Calculated properties

compound & space group & case & functional & isotropic surface stress f (tensile positive) [N/m] \\
\hline
In₄PdCe & #63 & (001) facet, outermost layer half a layer of CePdIn, subsurface In & r2SCAN & 0.5 \\
beta-BiAgSe$_2$(0001) surface & - & terminated by half a plane of Ag, with Se beneath & r2SCAN & -0.6 \\
Co$_2$O$_5$P(101) surface & I4$_1$/amd, No. 141 & terminated by half a plane of Co, with O beneath & r2SCAN & -1.9 \\
Ag & Fm-3m & (110) surface, ending in Ag over Ag & r2SCAN & 0.7 \\
SnAlRu$_2$(100) surface & Fm$\bar{3}$m, No. 225 & terminated by half a plane of AlSn, with 2 Ru beneath & r2SCAN & 1.9 \\
RuLaSi$_3$(100) surface & I4mm, No. 107 & RuLaSi3-terminated, with RuLaSi3 beneath & r2SCAN & 2.3 \\
Au$_2$Sr(001) surface & Imma, No. 74 & Sr-terminated, with 2 Au beneath & r2SCAN & 0.4 \\
BaPt2Si2 & C2/c & (31-3) surface, ending in BaPt2Si over 2 Si & r2SCAN & 0.4 \\
Nb$_3$MnO$_6$(11$\bar{1}$) surface & C2/m, No. 12 & terminated by 2 O, with O beneath & r2SCAN & 0.7 \\
Nb$_2$CaO$_4$(110) surface & Pbcm, No. 57 & terminated by 2 Nb, with 4 O and Ca beneath & r2SCAN & 2.0 \\
Ga$_2$La$_2$Te(10$\bar{1}$1) surface & R$\bar{3}$m, No. 166 & La-terminated, with Ga beneath & r2SCAN+rVV10 & 0.6 \\
AsPO$_5$(011) surface & P2$_1$2$_1$2$_1$, No. 19 & O-terminated, with O, P and 2 O beneath & r2SCAN & -1.1 \\
CdTe(100) surface & - & terminated by half a plane of Cd, with Te beneath & r2SCAN+rVV10 & 0.1 \\
lacunar spinel V$_4$GaSe$_8$(110) surface & F$\bar{4}$3m, No. 216 & Se-terminated, with Se and V beneath & r2SCAN & -0.1 \\
W$_3$Ta(001) surface & Cmcm, No. 63 & W3Ta-terminated, with W3Ta beneath & r2SCAN & 4.4 \\
Zr5Sb3 & Pnma & (100) surface, ending in Zr over Zr, 2 Sb, 2 Zr, Sb and 2 Zr & r2SCAN & 0.2 \\